cubic Sc₃Al (Pm3̄m) / DFT (PBE) / enthalpy of formation: -0.25 eV/atom
In2Al3SbAs4 (C2) / r²SCAN+rVV10 / enthalpy of formation: -0.44 eV/atom